Simulation summary

GaN(0001) with a 3:4 F:top-layer Ga ratio, after substitution of 3.8 N nm⁻² by 3 F apiece, reaction N(surface) + 3/2 F2(g) → 3 F(surface) + 1/2 N2(g), surface unit cell of 1.05 nm² by RPBE//r2SCAN+rVV10 (remark: not checked against measurements; a rebuilt layer, which a real surface needn't reach; the polar slab has an unscreened field) → average reaction energy from zero to this coverage -8.83 eV